step in which adsorbed HCOOH and adsorbed F react to give adsorbed HCOO and adsorbed HF on Rh(111) | harmonic transition-state theory on optB88-vdW//rev-vdW-DF2 (remark: the same calculation in rev-vdW-DF2 missed its lab check on barriers; a lower minimum than the products' lies just after the saddle) | log10 of the reverse rate coefficient in s⁻¹ per surface site at 300 °C, for unit coverages of the reacting species: 8.1
reaction H2* → 2 H* on Ru(0001) precovered with 2.9 tmm per nm², 1.02 nm² cell, tmm: trimethylenemethane | harmonic transition-state theory on optB88-vdW//rev-vdW-DF2 (remark: the same calculation in rev-vdW-DF2 missed its lab check on clean surfaces' barriers) | log10 of the reverse rate coefficient in s⁻¹ per surface site at 300 °C, for unit coverages of the reacting species: 8.3 | common logarithm of the reaction probability per surface collision from the gas phase at 300 °C, layer blocking not included: -0.7
CHOH* → HCO* + H* on the Si-terminated tetragonal MoSi2(112) surface | harmonic transition-state theory on RPBE//rev-vdW-DF2 | log10 of the reverse rate coefficient in s⁻¹ per surface site at 300 °C, for unit coverages of the reacting species: 3.3
CHC* → C2* + H* on Al/Co-terminated CoAl(110) | harmonic transition-state theory on r²SCAN+rVV10//rev-vdW-DF2 (remark: the same calculation in rev-vdW-DF2 missed its lab check on barriers; the program warned about an electronic state; the slab's lower magnetic state isn't used) | log10 of the reverse rate coefficient in s⁻¹ per surface site at 300 °C, for unit coverages of the reacting species: 4.2
reaction Al(Cp)* → Al* + (Cp)* on Al-terminated θ-CuAl2(001) precovered with 10.9 Al per nm², in-plane cell area 1.46 nm² | harmonic transition-state theory on rev-vdW-DF2 (remark: this method missed its lab check on clean surfaces' barriers; an adsorbed state may be short-lived) | log10 of the reverse rate coefficient in s⁻¹ per surface site at 300 °C, for unit coverages of the reacting species: 5.7
MoO(OH)Cl2* → MoOCl2* + OH* on Si-terminated Mo5Si3(110) | harmonic transition-state theory on optB88-vdW//rev-vdW-DF2 (remark: the same calculation in rev-vdW-DF2 missed its lab check on barriers; the barrier may be far too high, as the path may not begin at the reactant's lowest pose; no saddle, as the path falls straight to the products) | log10 of the reverse rate coefficient in s⁻¹ per surface site at 300 °C, for unit coverages of the reacting species: 7.4
the reaction NH3* + F* → NH2* + HF* on Al-terminated Al3Ta(110) | harmonic transition-state theory on r²SCAN+rVV10//rev-vdW-DF2 (remark: the same calculation in rev-vdW-DF2 missed its lab check on barriers) | log10 of the reverse rate coefficient in s⁻¹ per surface site at 300 °C, for unit coverages of the reacting species: 8.6
SiHF* → SiF* + H* on the Si-terminated TaSi2(10-12) surface | harmonic transition-state theory on r²SCAN+rVV10//rev-vdW-DF2 (remark: the same calculation in rev-vdW-DF2 missed its lab check on barriers) | log10 of the reverse rate coefficient in s⁻¹ per surface site at 300 °C, for unit coverages of the reacting species: 10.2
Al(CH3)3I* → Al(CH3)2I* + CH3* on Cu(111) | harmonic transition-state theory on r²SCAN+rVV10//rev-vdW-DF2 (remark: the same calculation in rev-vdW-DF2 missed its lab check on barriers) | log10 of the reverse rate coefficient in s⁻¹ per surface site at 300 °C, for unit coverages of the reacting species: 1.3
the reaction SiBr2Cl2* → SiBr2Cl* + Cl* on Si/Ti-terminated C54-TiSi2(131) (axes a < b < c) | harmonic transition-state theory on RPBE//rev-vdW-DF2 (remark: it probably has a faster way to split) | log10 of the reverse rate coefficient in s⁻¹ per surface site at 300 °C, for unit coverages of the reacting species: -9.4 | base-10 logarithm of the reactive sticking coefficient at 300 °C: -6.0
surface reaction PtCl2(CO)2(ads) + SiCl3(ads) → PtCl(CO)2(ads) + SiCl4(ads) on Si-terminated PtSi(011) (lattice parameters b < a < c) | harmonic transition-state theory on optB88-vdW//rev-vdW-DF2 (remark: the same calculation in rev-vdW-DF2 missed its lab check on barriers; a bond is so stretched that an adsorbate may be little more than its pieces; further bonds break past the saddle) | log10 of the reverse rate coefficient in s⁻¹ per surface site at 300 °C, for unit coverages of the reacting species: 9.7
the reaction Ir(CH2CHCH2)(CO)3* + O* → Ir(CH2CHCH)(CO)3* + OH* on Ir(111) | harmonic transition-state theory on rev-vdW-DF2 (remark: this method missed its lab check on barriers) | log10 of the reverse rate coefficient in s⁻¹ per surface site at 300 °C, for unit coverages of the reacting species: 3.5
the reaction SiH3OC(CH3)(CHC(CH3)(O))* → acac* + SiH3* on Mo(110), acac: acetylacetonate | harmonic transition-state theory on r²SCAN+rVV10//rev-vdW-DF2 (remark: the same calculation in rev-vdW-DF2 missed its lab check on barriers; it probably has a faster way to split) | log10 of the reverse rate coefficient in s⁻¹ per surface site at 300 °C, for unit coverages of the reacting species: 4.1 | base-10 logarithm of the reactive sticking coefficient at 300 °C: 0.0
Mo(NH3)(CO)3* → Mo(NH3)(CO)2* + CO* on the Mo/N-terminated β-Mo2N(001) surface | harmonic transition-state theory on optB88-vdW//rev-vdW-DF2 (remark: the same calculation in rev-vdW-DF2 missed its lab check on barriers; the surface itself rearranges; only an estimate, as no saddle converged) | log10 of the reverse rate coefficient in s⁻¹ per surface site at 300 °C, for unit coverages of the reacting species: 6.1
AlH2(CH3)* → AlH(CH3)* + H* on Al/Ni-terminated NiAl(110) | harmonic transition-state theory on RPBE//rev-vdW-DF2 | log10 of the reverse rate coefficient in s⁻¹ per surface site at 300 °C, for unit coverages of the reacting species: 10.1 | base-10 logarithm of the reactive sticking coefficient at 300 °C: 0.0
the reaction Ti(cyclo[CCHCHCHCH])Cl3* → TiCl3* + cyclo[CCHCHCHCH]* on Al-terminated γ-TiAl(110) | harmonic transition-state theory on r²SCAN+rVV10//rev-vdW-DF2 (remark: the same calculation in rev-vdW-DF2 missed its lab check on barriers; the energy of spin polarization is rev-vdW-DF2's; the slab's lower magnetic state isn't used) | log10 of the reverse rate coefficient in s⁻¹ per surface site at 300 °C, for unit coverages of the reacting species: 11.3